Simulation summary

- ZrRu2IrB [P4/mmm]: r2SCAN mean interband ε2 from 800 to 2500 nm 17